Simulation summary

Ti3Zn2Ge [P4/mmm] by AM05 -> calculated band gap 0.00 eV